Computed values

With LAK on r2SCAN geometries, we obtain for an O atom (bonded to 1 In and 2 Ga; 3.68 Å from the defect) at interstitial H (charge -1; as H on metal; nearest metals Zn at 1.7 Å, In at 1.9 Å, Zn at 2.9 Å, In at 2.9 Å and In at 3.4 Å) in InGaZnO4 (amorphous, low density, 5.53 g/cm³) (remark: such values missed their lab check; a learned potential made the glass; usually not the lowest form at this charge) a ¹⁷O quadrupolar coupling constant C_Q of 5.29 MHz.